Calculated properties

Crystal, System, Method, Remark, Standard deviation over atoms of the initial-state Zn 1s shift [eV], Lowest initial-state Zn 1s binding-energy shift (relative to their mean) [eV], Highest initial-state Zn 1s binding-energy shift (relative to their mean) [eV]
amorphous InGaZnO4 with a low mass density of 5.24 g cm⁻³, "24 Zn atoms, defect-free, quenched sample 6", r2SCAN, not checked against measurements; a learned potential made the glass, 0.39, -0.60, 1.26